First-principles data

1. MoNb2Zr3N6 (P-6m2, No. 187), neutral antisite Mo on the Zr sublattice (site 2 of 2), supercell of 48 atoms: DFT-PBEsol mean density of states in a window of roughly ±0.4 eV centred on E_F 0.407 states/eV per atom
2. tin ditelluride (SnTe2) (Pa-3, No. 205): vdW-DF3-opt2 (remark: doubtful) mean density of states in a window of roughly ±0.4 eV centred on E_F 0.581 states/eV per atom
3. SnZrS2Te2 (P3m1, No. 156), Sb-for-Sn substitution (next to 6 Te), sublattice concentration 1/8: rVV10 mean density of states in a window of roughly ±0.4 eV centred on E_F 0.447 states/eV per atom
4. BaPb3Ti2Nb2O12 (I4mm): DFT-r2SCAN mean density of states in a window of roughly ±0.4 eV centred on E_F 0.249 states/eV per atom, ΔH_mix relative to Pb2TiNbO6 (P4/mmm) and Ba2TiNbO6 (P4/mmm) -2.236 meV atom⁻¹